DFT results

r2SCAN-D4//ωB97X-D3(BJ) gives the gas-phase dissociative ionization e⁻ + Al(vinyl)Cl2 → Al(vinyl)Cl + Cl⁺ + 2 e⁻ (remark: not checked against measurements) a thermochemical threshold energy at 0 K of 18.07 eV.

HSE06 on r2SCAN+rVV10 geometries gives monoclinic (P21/c) Hf0.5Zr0.5O2 with Y on 6.25% and Ge on 3.12% of cation sites and compensating vacancies on 1.56% of O sites (unstressed, disorder represented by a single Zr15Hf14Y2GeO63 quasirandom cell) (remark: not checked against measurements) an energy relative to the polar Pca21 phase of -54.6 meV per formula unit.

HSE06 ΔSCF gives a Si atom (bonded to 4 Si at 2.29 to 2.45 Å; 3.3 Å from the defect's centre; 2.6 Å into the Si from the interface) at an N dangling bond (backed by two Si) (charge -1; 0.3 Å into the amorphous Si3N4 from the interface) in a stack of Si3N4 on Si(001) (remark: atoms' shifts narrowly missed their lab check; one small model of the interface; the frozen core made Si's shifts 12% too large in test molecules) a core-level Si 2p binding-energy shift (relative to the mean line inside the Si without the defect) of -0.59 eV.

HSE06 on r2SCAN+rVV10 geometries gives a free-standing (001) slab of polar orthorhombic (Pca21) HfO2 with 6 cation layers (polar axis c, with 2 × (OH⁻ added on the positive face and H⁺ added on the negative face) per 26 Å² cell, faces named by its polarization as cut) (remark: not checked against measurements; the film left that phase as it relaxed, and what it became depends on the search; rough, as the bare film leaves this phase) an energy change from the bare film (per pair of charges put on the faces, taking up H2O, negative if favorable) of -1.849 eV.

r2SCAN+rVV10 predicts that a gain peak (mostly the scissor of BH2 bonded to two Si) in the infrared difference spectrum (after less before, reacting groups only, field normal to the surface, 20 cm-1 line width) of the step BH3(g) + H* → BH2* + H2(g) (at a surface Si atom) on H-covered Si(001)-2×1 (2.4 nm² cell) (remark: the product may have lower forms) has a harmonic wavenumber of 1070 cm-1.

scalar-relativistic CCSD(T) gives the Cl + Ge system (two neutral atoms in free space) (lowest state found, E(AB) − E(A) − E(B)) (remark: not checked against measurements) an interaction energy (0.4 Å apart) of 1954.2 eV, an interaction energy (0.45 Å apart) of 1439.3 eV, an interaction energy (0.5 Å apart) of 1073.2 eV, an interaction energy (0.6 Å apart) of 583.4 eV, an interaction energy (0.7 Å apart) of 334.5 eV and an interaction energy (0.8 Å apart) of 205.7 eV.

r2SCAN+rVV10 predicts that the etch step *Al + *NH2 + HF(g) → *Al-F + NH3(g) (HF turning NH2 into NH3) on AlN(0001), with NH2 on three in four of the top Al atoms and NH3 on the rest (1.00 nm² cell) (remark: the polar slab has an unscreened field) has a zero-point correction to the reaction energy (from the separated reactants to the separated products) of 0.01 eV.

r2SCAN-D4/SMD//B3LYP-D4 predicts that the aqueous cleavage of the Ta-O bond of TaO(OH)2-OTaO(OH)2 (a cluster model of Ta2O5) by acid hydrolysis with H3O⁺ (4 further explicit waters, etchant at 1 mol/L, hydrolysis) (remark: this method missed its lab check; the change with temperature is unreliable; the metal has fewer neighbors than in many solids, so may react far more easily than its film; the metal may hold too few waters; ωB97M-V's barriers on metals are below measured ones; forms with a further bridge, which can be much lower, were left out) has a log10 of the Eyring rate per bond in s⁻¹ (80 °C, 1 mol/L of etchant) of 3.2 and a log10 of the Eyring rate per bond in s⁻¹ (160 °C, 1 mol/L of etchant) of 5.0.